Simulation summary

compound	space group	case	method	result
Ga4TeSe3	P3m1	at 2 GPa	PBE+D3(BJ)	theoretical band gap 0.44 eV
Ti₂TaVSi₄	Pmmm	-1.2% uniaxial strain along [100]	PET-OMat-S (machine-learned potential)	volume 14.6 Å³ per atom
CeRhCd₂In₃	P4̄m2	-	MACE-MPA-0 (machine-learned potential)	volume 24.2 Å³ per atom
TaMoN₂	P3̄m1	-	PET-OMAD-S (machine-learned potential)	volume 10.2 Å³ per atom